DFT-PBE run on ordered CuIn0.75Ga0.25O2 (space group P2/m, #10) (remark: doubtful: the gap is so narrow that the bands may be inverted) finished: conduction-band effective mass = 0.48 m_0